HSE06 hybrid DFT run on Rb3RuH6 in Fm-3m, 3 GPa finished: calculated band gap E_g = 1.40 eV
HSE06 hybrid DFT run on ordered Ga0.2Al0.8P0.4Sb0.5As0.1 in C2 finished: calculated band gap E_g = 1.41 eV
AM05 run on TlRbK2Cl4 in P2/m finished: calculated band gap E_g = 4.23 eV
DFT (PBEsol) run on Ag2CdGeTe3Se in Cm finished: calculated band gap E_g = 0.00 eV
DFT (PBEsol) run on ordered SnS0.2Te0.8 in R-3m, (10-10) plane strained biaxially by +2%, remaining dimensions unchanged finished: calculated band gap E_g = 0.00 eV
DFT (PBEsol) run on Hg6S3Se2Te in R3m finished: calculated band gap E_g = 0.00 eV
DD-r2SCANH run on CaZrSeO6 in P312 finished: calculated band gap E_g = 4.81 eV
DFT (PBEsol) run on CMn2 in P-3m1 finished: calculated band gap E_g = 0.00 eV
HISS run on Cu3AuSn6 in R-3m, [0001] axis strained uniaxially by -3% finished: calculated band gap E_g = 0.00 eV
DFT (PBEsol) run on HfNbMo2N4 in P3m1 finished: calculated band gap E_g = 0.00 eV
rSCAN run on C12H6N2O2S2 in P21/c, at 6 GPa finished: calculated band gap E_g = 0.88 eV
DFT (PBEsol) run on ordered In0.5Al0.5N in C2/m finished: calculated band gap E_g = 1.57 eV; vs experiment: In0.5Al0.5N (alloy, wurtzite, P63mc): optical gap = 2.56 eV (film, sputtered on sapphire, degenerate n-type 10^20-10^21 cm-3, Burstein-Moss shifted)